Computed values

compound	space group	functional	result
AgGeSeS$_2$	C2/m, monoclinic	r2SCAN+rVV10	local magnetic moment on Ag 0.12 Bohr magnetons; local magnetic moment on Se 0.09 Bohr magnetons
zirconium	P6$_3$/mmc, hexagonal	r²SCAN	Fermi-level density of states 1.35 per eV per atom
Sr$_2$Ca$_6$P	Fm$\bar{3}$m, cubic	r²SCAN	calculated electronic band gap 0.00 eV
Pd6CuZn	P4/mmm	r²SCAN	nearest-neighbour bond length d(Pd–Cu) 2.71 angstrom; nearest-neighbour spacing d(Pd–Pd) 2.71 angstrom; nearest-neighbour bond length d(Pd–Zn) 2.73 angstrom
LaCu$_5$Ga$_7$	Imm2, orthorhombic	r²SCAN	elastic constant C$_{11}$ 161 GPa; elastic constant C$_{12}$ 71.1 GPa; elastic constant C$_{13}$ 63.3 GPa; elastic constant C$_{22}$ 179 GPa; elastic constant C$_{23}$ 64.9 GPa; elastic constant C$_{33}$ 195 GPa
K$_2$NaIBr$_6$	P$\bar{1}$, triclinic	r2SCAN+rVV10	electron density-of-states effective mass 4.4 m₀; N$_c$ at 300 K 2.3e+20 cm^-3; CB1–CB2 separation 0.07 eV; effective mass of holes 6.0 m₀; effective hole mass for density of states calculations 11 m₀; effective density of states in the valence band at 300 K 8.8e+20 cm^-3
KGdNb$_6$Cl$_{18}$	R3, rhombohedral	r2SCAN+rVV10	VBM offset between the two spin channels 0.00 eV; fully spin-polarised energy range at the bottom of the conduction band 0.00 eV
nickeline (nickel arsenide)	-	r²SCAN	spectral extent of optical hyperbolicity 0.00 eV; average interband dielectric loss factor ε″ over the 800–2500 nm band 34
UHg$_{2}$Ag$_{2}$S$_{6}$	No. 12	r2SCAN+rVV10	electron density-of-states effective mass 22 m₀; N$_c$ at 300 K 2.7e+21 cm^-3; CB1–CB2 separation 0.07 eV; effective mass of holes 0.87 m₀; effective hole mass for density of states calculations 1.3 m₀; effective density of states in the valence band at 300 K 3.8e+19 cm^-3
TiW3(PO4)6	P1	r2SCAN+U	elastic constant C$_{45}$ 0.2 GPa; elastic constant C$_{46}$ 9.7 GPa; elastic constant C$_{56}$ -9.8 GPa
La$_5$S$_7$	C2/m, monoclinic	r2SCAN+rVV10	CIELAB lightness L* 50; a* -2; b* value -5; metric chroma C*$_{ab}$ 5
KLi$_2$CuI$_4$	I$\bar{4}$2m, tetragonal	r2SCAN+rVV10 shifted to the HSE06 gap	refractive index for 589 nm light polarised normal to the c axis 1.99; refractive index along the c axis at 589 nm 1.94